DFT results

At the r2SCAN level, Nb replacing Hf adjacent to an O vacancy defect (NbHf–VO) in monoclinic hafnium dioxide (O site (4 × Hf, 2.14–2.25 Å), q = +1) (remark: such values missed their lab check, which had only other elements; the frozen core may make Hf's shifts 10 to 20% too large) shows an initial-state Hf 4f core-level binding-energy shift relative to the perfect crystal (single atom 2.7 Å from the defect center, lower value of the 2 inequivalent sites at that distance) of -0.01 eV, a Hf 4f BE shift vs. defect-free bulk in the initial-state approximation (single atom 2.7 Å from the defect centre, higher-valued of 2 environments at this distance) of 0.13 eV, a Hf 4f initial-state CLS (binding-energy scale, perfect-crystal reference) of one atom at a distance of 2.8 Å from the defect centre of 0.09 eV, a Hf 4f initial-state CLS (binding-energy scale, perfect-crystal reference) of one atom at a distance of 3.7 Å from the defect centre of 0.31 eV and a Hf 4f initial-state CLS (binding-energy scale, perfect-crystal reference) of one atom at a distance of 3.8 Å from the defect centre of 0.21 eV.
At the r2SCAN level, Ti replacing Hf adjacent to H at an interstitial site (Ti_Hf–Hᵢ) in HZO (HfZrO₄) (space group Pc, #7) (ferroelectric orthorhombic phase with alternating (001) planes of Hf and Zr, q = +1) (remark: such values missed their lab check, which had only other elements; the frozen core may make Hf's shifts 10 to 20% too large) shows a Hf 4f initial-state CLS (binding-energy scale, perfect-crystal reference) of one atom at a distance of 3.1 Å from the defect centre of 0.15 eV and a Hf 4f initial-state CLS (binding-energy scale, perfect-crystal reference) of one atom at a distance of 3.2 Å from the defect centre of 0.20 eV.